Within GFN1-xTB (tight binding), c-boron monoarsenide (at 3 GPa) is found to have a hole conductivity effective mass (directional harmonic mean) of 0.203 m₀.